1. monoclinic sodium chromium molybdenum oxide Na2CrMoO4 (P2/m): r2SCAN+U formation enthalpy -2.12 eV atom⁻¹
2. PrInTe2 (R-3m): DFT (PBE) (remark: 4f moments left out) total magnetic moment per atom 0.00 Bohr magnetons per atom
3. tetragonal AcSI (P4/nmm): r2SCAN meta-GGA volume 33.9 Å3/atom
4. CoMnO4 (P-421m): r2SCAN meta-GGA total magnetic moment per atom 0.00 Bohr magnetons per atom